Computed values

crystal  space group  system  theory  remark  result
4H-SiC  P63mc  Pt on Si's site, 4H polytype, charge +1, spin 1/2, on the hexagonal site of Si, about Cs symmetry, nucleus: C with 4 Si at 1.87 to 1.89 Å, 4.77 Å from the atom with the most spin, mean of 2 alike  r2SCAN on HSE06 geometries  in a test radical the isotropic part was over 25% off the all-electron value  A_iso(¹³C) 14.3 MHz; axial component b of the carbon-13 hyperfine tensor (A∥ = a + 2b) 2.00 MHz
diamond (carbon)  -  germanium-vacancy complex, charge 0, spin 1, about D3d symmetry, nucleus: C with 4 C at 1.51 to 1.56 Å, 1.51 Å from the atom with the most spin, mean of 12 alike  PBEsol on HSE06 geometries  -  A_iso(¹³C) -2.15 MHz; axial component b of the carbon-13 hyperfine tensor (A∥ = a + 2b) 0.83 MHz; Voronoi spin population of the atom 0.010 electrons